Computed values

| Compound | Method | Remark | Reaction barrier measured from the adsorbed reactant [eV] |
|---|---|---|---|
| the reaction Al(N(CH3)2)2* → Al(N(CH3)2)* + N(CH3)2* on Al/Cu-terminated η2-CuAl(001) (axes b < c < a) | optB88-vdW//rev-vdW-DF2 | the same calculation in rev-vdW-DF2 missed its lab check; the barrier may be too low, as DFT didn't follow the whole path | 1.23 |